According to SevenNet-0 (machine-learned potential), a neutral Zn-on-Cd antisite defect in CdZn3Se4 (space group Pmm2, orthorhombic) (32-atom cell, chemical potentials of the pure elements) has a defect formation energy of -0.19 eV.
According to PBEsol, a neutral Ga self-interstitial in Ga6Ge5 (space group R-3c, rhombohedral) (44-site supercell, μ_Ga at the Ga-rich limit) has a defect formation energy of 1.54 eV.